Simulation summary

We ran MACE-MPA-0 (machine-learned potential) on the lanthanum gold tin silicide La₂AuSn₃Si₃ (space group Amm2, No. 38) (pressurized to 1 GPa) and found that its volume is 24.1 Å³/atom.